First-principles data

Task: estimate the AM05 result for AgCuZn2 [Pmmn] (on the lattice of PdCuZn2).
Answer: density of states within about 0.4 eV of the Fermi level 0.247 states/eV per atom

Q: What does r²SCAN+rVV10 give for LaAl2Si2 [P-3m1] (+3% biaxial strain in the (0001) plane)?
A: The calculated band gap is 0.00 eV.